Computed values

According to r2SCAN, orthorhombic Ag2RhF5 (Cmcm) has an a-axis electron effective mass of 0.29 m_e, a b-axis electron effective mass of 4.5 m_e and an electron effective mass me* along the c direction of 5.7 m_e.
According to r2SCAN, Y2CuSi3 (P6/mmm) has a DOS(EF) of 0.31 per eV per atom.
At the r2SCAN level, tetragonal Sr4CaCr2O6S2 (P-4m2) shows an average Bader volume of Sr of 16.6 Å³, an average Bader volume of Ca of 15.3 Å³, an average Bader volume of Cr of 8.4 Å³, an average Bader volume of O of 13.6 Å³ and an average Bader volume of S of 35.4 Å³.
According to r2SCAN, trigonal BiAlRhO6 (P-31c) has a Fermi-level DOS including spin-orbit effects of 0.27 per eV per atom.
According to r²SCAN+rVV10, orthorhombic Rb2CuCl3 (Pnma) has a Vzz at the Cu nucleus of 2.04 ×10²¹ V/m², a Cu quadrupolar asymmetry parameter ηQ of 0.94, a Cu NQCC (absolute value) of 10.9 MHz and a maximum copper nuclear quadrupole resonance (NQR) frequency of 6.18 MHz.
At the r2SCAN level, monoclinic Gd3Au4Al2 (C2/m) shows a Fermi-level DOS including spin-orbit effects of 0.53 per eV per atom.
According to r2SCAN, trigonal Sc3As2S (P-3m1) (remark: metallic, and in good metals electrons carry most of the heat) has an electronic part of the thermal conductivity at 300 K derived from the electrical resistivity via the W–F law of 38 W/m·K, a Pugh's ductility index (B/G) of 1.44, a longitudinal wave speed cL of 6.35 km s⁻¹, a vt of 3.81 km s⁻¹, an average acoustic velocity of 4.22 km s⁻¹, a θD of 466 K and a minimum lattice thermal conductivity κ_min of 1.1 W/m·K.
At the r²SCAN+rVV10 level, Cs2SiSe3 (C2/m) shows an electron occupation of the 5p subshell per cesium atom of 6.0, an occupied Cs 5p band centre relative to the VBM of -7.83 eV, an electron occupation of the 3p subshell per silicon atom of 2.3, an electron occupation of the 4p subshell per selenium atom of 4.8 and an occupied Se 4p band centre relative to the VBM of -1.54 eV.